Computed values

gaseous ZrH2F2⁺, doublet, rearranged, cation of: difluorodihydridozirconium by ωB97X-D3(BJ) -> Hirshfeld Nα − Nβ for each F atom 0.01